First-principles data

At the PBEsol+DMFT level, the (100) surface of MnFeSn4 (I422) (9.7 Å film) shows a calculated VBM–CBM gap of 0.00 eV.
At the DD-PBE0 level, AlGa2As2Sb (Imm2, #44) shows a calculated VBM–CBM gap of 0.85 eV.
According to optPBE-vdW, AuCu3Ir4Ba8 (R3m, #160) has a calculated VBM–CBM gap of 0.00 eV.
According to HSE, AlMg2NaSe4(100) (I-42m, #121) (9.4 Å film) has a calculated VBM–CBM gap of 2.50 eV.
At the HSE level, PdRb2H2(110) (I4/mmm, #139) (9.0 Å film) shows a calculated VBM–CBM gap of 1.94 eV.
At the HSE06@PBE level, SiGe(010) (Cm, #8) (5.9 Å film, hydrogen-capped) shows a calculated VBM–CBM gap of 2.12 eV. As measured, Si0.5Ge0.5 (alloy, amorphous) has an optical gap of 1.43 eV (film, hydrogenated a-Si,Ge:H, about 50 at.% Ge, magnetron sputtered, Tauc plot).
According to HSE, Si2CGe(100) (Fmm2, #42) (3.5 Å film) has a calculated VBM–CBM gap of 0.70 eV.
At the HSE level, AlCa2F8(100) (C2/m, #12) (8.8 Å film) shows a calculated VBM–CBM gap of 0.00 eV.
According to r²SCAN, FeKS3 (R-3m, #166) has a calculated VBM–CBM gap of 0.00 eV.
At the HSEsol level, SnInAu (C2/m, #12) shows a calculated VBM–CBM gap of 0.00 eV.
At the HSE level, Sc4RhGa3 (P4/mmm) shows a calculated VBM–CBM gap of 0.00 eV.
At the r²SCAN level, Zn3Cd2S4Se(100) (Imm2, #44) (3.9 Å film) shows a calculated VBM–CBM gap of 2.71 eV.
According to r²SCAN, Nb3WSe8 (Cm) has a calculated VBM–CBM gap of 0.00 eV.
According to N12-SX, Rb4SeTe(11-20) (R-3m, #166) (8.7 Å film) has a calculated VBM–CBM gap of 2.19 eV.
According to WC, a (001)-oriented slab of Co3Fe4 (about 10 Å thick ({100} on the underlying cubic axes)) has a calculated VBM–CBM gap of 0.00 eV.
According to HSE, Ni2Ti6N(100) (C2/m, #12) (20.1 Å film) has a calculated VBM–CBM gap of 0.00 eV.
At the HSE06@PBE level, CdZn3Mg2Se4Te2 (Cm, #8) shows a calculated VBM–CBM gap of 1.55 eV.
According to LDA, ZrHfSi2O8 (I-4m2, #119) has a calculated VBM–CBM gap of 4.70 eV.
At the HSE level, LuO2 (C2/m, #12) shows a calculated VBM–CBM gap of 5.92 eV.
At the HSE level, La2SrBaN2Se2 (Pc, #7) shows a calculated VBM–CBM gap of 2.24 eV.
According to HSE, W4Ti3 (R-3m, #166) has a calculated VBM–CBM gap of 0.00 eV.
According to HSE, GaInAs2(11-20) (R-3m, #166) (7.7 Å film) has a calculated VBM–CBM gap of 0.00 eV. In experiments on bulk Ga0.5In0.5As (alloy, F-43m), the band gap is 0.75 eV.
According to sX-LDA, HfNAt (Pmmn) has a calculated VBM–CBM gap of 1.52 eV.
At the SOGGA level, CsO3 (P2_1/c, #14) shows a calculated VBM–CBM gap of 0.00 eV.